Simulation summary

At the HSE06+BSE level, rhombohedral MgCaO2 (R-3m) shows a refractive index at 589 nm with excitons of 1.909. According to HSE06+BSE, orthorhombic Mg3SSe2 (Immm) (at 5 GPa) has a refractive index at 589 nm with excitons of 2.647. According to HSE06+BSE, monoclinic BiGaO3 (Cm) has a refractive index at 589 nm with excitons of 2.432. According to HSE06+BSE, rhombohedral CdIn2SiO6 (R3) has a refractive index at 589 nm with excitons of 2.095. At the HSE06+BSE level, CdTa2O6 (Imm2) shows a refractive index at 589 nm with excitons of 2.435. At the HSE06+BSE level, tetragonal GaAsO4 (gallium(III) arsenate) (I41/amd) shows a refractive index at 589 nm with excitons of 2.042. In experiments on LuAlO3 (Pnma), the refractive index is 1.94 (single crystal, at 365 nm, Ce-activated). According to HSE06+BSE, rhombohedral LuAlO3 (lutetium orthoaluminate) (R3c) has a refractive index at 589 nm with excitons of 2.053. At the HSE06+BSE level, monoclinic ordered Sc0.5Ga0.5N (Cm) shows a refractive index at 589 nm with excitons of 2.635. According to HSE06+BSE, CaS2 (I4/mcm) has a refractive index at 589 nm with excitons of 2.590. According to HSE06+BSE, tetragonal AcZn2PN4 (I-42m) has a refractive index at 589 nm with excitons of 2.558. In the lab, AlAsO4 (trigonal, P3121) shows a refractive index of 1.596 (at 589.6 nm). According to HSE06+BSE, tetragonal AlAsO4 (aluminum orthoarsenate) (I41/amd) has a refractive index at 589 nm with excitons of 1.910. At the HSE06+BSE level, monoclinic LuAsO4 (lutetium orthoarsenate) (P2/c) (on the lattice of LuVO4) shows a refractive index at 589 nm with excitons of 2.069.